Calculated properties

crystal  symmetry  case  functional  lattice strain Δd/d0 of the (110) planes [%]
Ag5ZrMg4  No. 123  under biaxial strain of -1% in the (110) plane  DFT (r2SCAN)  0.788